{"compound": "Si dangling bond (backed by two O and one Si) with added CH3 near the interface of SiO2 on Si(001) (model 2)", "system": "in the amorphous SiO2, 0.9 Å away from interface 1", "method": "HISS", "remark": "one site in one model; the defect moves or rebonds away from this site; the site was built around H, so may be tight; a lower structure may be missing; its depth differs with its charge; not checked against measurements", "passivation reaction energy (negative if exothermic) exchanging atoms with graphite and H2 molecules (Fermi level at mid-gap of Si) [eV]": -1.22, "passivation reaction energy ΔE_r (products minus reactants, CH4 source, 1/2 H2 by-product, E_F at mid-gap of Si) [eV]": 0.24}
{"compound": "Si3≡C• + CH3 near the polar-face SiO2/4H-SiC interface", "system": "4H-SiC(000-1) C-face/SiO2, interface no. 2, 0.9 Å on the semiconductor side", "method": "r2SCAN", "remark": "one site in one model; the site was built around H, so may be tight; a lower structure may be missing; its depth differs with its charge; not checked against measurements", "passivation reaction energy (negative if exothermic) exchanging atoms with graphite and H2 molecules (Fermi level at mid-gap of 4H-SiC) [eV]": -1.16, "passivation energy ΔE_pass with CH4 as precursor and 1/2 H2 as by-product (negative = exothermic), E_F at midgap of 4H-SiC [eV]": 0.08}